Compound & Case & Functional & Remark & Result \\
\hline
(0001) surface of AlN with three fluorine atoms for every four outermost aluminum atoms & C atom (in CH3; bonded to 3 H, and to Al of the surface) of reacted GaMe3 (split into C2H6Ga (on Al and F) and CH3 (on Al)), θ = 1.00 nm⁻² & r2SCAN+rVV10 & the slab has an unscreened polarization field; other products may be lower & shortest C–H bond length 1.09 Å; longest C–H bond length 1.10 Å; C–Al bond length to the surface 1.96 Å; vertical distance above the highest heavy atom of the adsorbate-free surface 0.3 Å \\
bare Cu(111) & C atom (bonded to 3 H and N) of intact adsorbed HNEtMe, coverage 1.14 per nm² & r2SCAN+rVV10 & - & shortest C–H bond length 1.09 Å; longest C–H bond length 1.10 Å; d_C-N 1.47 Å; vertical distance above the highest heavy atom of the adsorbate-free surface 3.0 Å \\